Computed values

When the Ba impurity in 400-nm-thick Ga₂₀In₁₆N₃₆ with a doping concentration of 1 × 10¹⁷ cm⁻³ is calculated with HSE06 with charge correction, band edges from PBE+U corrected to HSE06, the level above the valence edge is 1.100 eV. When the (100) surface of LaSb2 (space group I4/mmm) is calculated with r2SCAN+rVV10, the work function is 4.02 eV. We ran hybrid DFT (HSE06) on threefold-coordinated oxygen vacancy adjacent to Sn and Nb in polar HfO₂ at Δμ(O) = −2 eV and found that its depth of the first electron is 3.42 eV, its optical depth of the first electron is 4.87 eV and its binding energy is -0.122 eV. We ran DFT (r2SCAN) on tetragonal LuBe₂B₂C (space group I4/mmm, No. 139) and found that its magnetic moment is 0.00 μB per atom. When CF₃/Ge(111) under −0.5% strain is calculated with LDA, the grafting energy is 0.796 eV per site, the ionisation potential is 5.73 eV and the electron affinity is 5.73 eV. When Rh/Rh(100) (T = 750 K, F = 60 ML/s) is calculated with DFT (PBE), the terrace barrier is 0.912 eV and the descent barrier is 1.21 eV. When monoclinic AgInSn₂S₆ (space group C2/m, No. 12) is calculated with DFT (PBEsol), the magnetic moment is 0.00 μB per atom. When tetragonal MgRhIrSi₂ (space group P4/nmm, No. 129) is calculated with DFT (r2SCAN), the density is 7.97 g/cm³, the cohesive energy is 5.45 eV/atom and the states at Fermi level is 0.315 per eV per atom. When Ba2PbZrO6 (space group Fm-3m) is calculated with DFT (r2SCAN), the volume is 15.3 Å³ per atom. We ran DFT (r2SCAN) on hexagonal TlHf₂ZrS₆ (0001) (space group P6̄2m, No. 189) (another cut) and found that its surface energy is 0.14 J/m². We ran DFT (r2SCAN) on monoclinic Na₄Lu₃ScO₈ (space group C2, No. 5) and found that its volume is 12.4 Å³ per atom. We ran HSE06, with the vacuum from r2SCAN on tetragonal Cd₂GeS₄ (001) (space group I4̄, No. 82) and found that its ionisation energy by HSE06 is 6.49 eV and its electron affinity by HSE06 is 3.69 eV.